Computed values

At the HSEsol level, Ta3As (space group Pm-3n) (on the lattice of V3As) (remark: doubtful) shows a near-Fermi-level density of states (DOS, window half-width ≈ 0.2 eV) of 0.240 states/eV per atom.